Computed values

Calculations on a vacancy–tin defect pair (V_O–Sn_Si) in alpha-quartz silica (charge -1, spin 1/2, about C1 symmetry, nucleus: Si with 3 O at 1.63 to 1.64 Å, 2.7 Å from the atom with the most spin) with r²SCAN on HSE06 geometries yield a N↑ − N↓ in the atom's Voronoi cell of 0.317 electrons.
Calculations on interstitial Zr in monoclinic ZrO2 in P21/c (charge +3, spin 1/2, about C1 symmetry, nucleus: Zr with 7 O at 2.01 to 2.36 Å and 1 Zr at 2.57 Å, 2.57 Å from the atom with the most spin) with PBEsol on HSE06 geometries yield a N↑ − N↓ in the atom's Voronoi cell of 0.299 electrons.
With DFT-HSE06, we obtain for the antimony–vacancy pair (E center) (V_Si–Sb_Si) in silicon (Si) (charge 0, spin 1/2, about Cs symmetry, nucleus: Si with 3 Si at 2.34 to 2.35 Å and 1 Sb at 2.59 Å, 6.02 Å from the atom with the most spin) (remark: the ground state is unsure) a N↑ − N↓ in the atom's Voronoi cell of 0.038 electrons, a s-projected spin magnetization within the atom's PAW sphere of 0.002 electrons and a net p-electron spin within the atom's projector augmented-wave sphere of 0.015 electrons.
Calculations on a silicon–nitrogen defect pair (Si_Hf–N_O) in m-hafnium oxide (charge +2, spin 1/2, on the O site with 3 Hf at a mean 2.08 Å, about C1 symmetry, nucleus: Si with 4 O at 1.71 to 1.78 Å and 1 N at 1.82 Å, part of the defect, 1.82 Å from the atom with the most spin) with PBEsol on HSE06 geometries yield a N↑ − N↓ in the atom's Voronoi cell of 0.000 electrons.
With DFT-HSE06, we obtain for a gallium interstitial in gallium phosphide (GaP) (charge +2, spin 1/2, about Td symmetry, nucleus: P with 4 Ga at 2.33 to 2.37 Å, 4.57 Å from the atom with the most spin, mean of 12 alike) a N↑ − N↓ in the atom's Voronoi cell of 0.006 electrons, a s-projected spin magnetization within the atom's PAW sphere of 0.001 electrons and a net p-electron spin within the atom's projector augmented-wave sphere of 0.003 electrons.
Calculations on a vacancy–titanium defect pair (V_Si–Ti_Si) in 4H-silicon carbide (4H polytype, charge -2, spin 1, on the hexagonal site of Si and the quasi-cubic site of Si, about Cs symmetry, nucleus: Si with 4 C at 1.83 to 1.91 Å, 1.83 Å from the atom with the most spin, mean of 2 alike, the highest in isotropic coupling's size of 3 such) with r²SCAN on HSE06 geometries yield a N↑ − N↓ in the atom's Voronoi cell of 0.001 electrons.
With DD-PBE0 on HSE06 geometries, we obtain for a vacancy–phosphorus defect pair (V_Si–P_Ge) in zincblende GeSi (an ordered alloy, charge 0, spin 1/2, about Cs symmetry, nucleus: Si with 4 Ge at 2.39 to 2.41 Å, 2.4 Å from the atom with the most spin, mean of 2 alike) a N↑ − N↓ in the atom's Voronoi cell of 0.044 electrons.
With DD-PBE0 on HSE06 geometries, we obtain for substitutional iron on the silicon site in β-silicon nitride (charge -1, spin 5/2, about Cs symmetry, nucleus: Si with 4 N at 1.69 to 1.75 Å, 3.11 Å from the atom with the most spin, mean of 2 alike) a N↑ − N↓ in the atom's Voronoi cell of 0.015 electrons.
With DFT-HSE06, we obtain for a tin monovacancy in rutile tin dioxide in P4_2/mnm (charge -3, spin 1/2, about C1 symmetry, nucleus: Sn with 6 O at 2.06 to 2.07 Å, 3.56 Å from the atom with the most spin) a N↑ − N↓ in the atom's Voronoi cell of -0.001 electrons, a s-projected spin magnetization within the atom's PAW sphere of -0.001 electrons and a net p-electron spin within the atom's projector augmented-wave sphere of -0.001 electrons.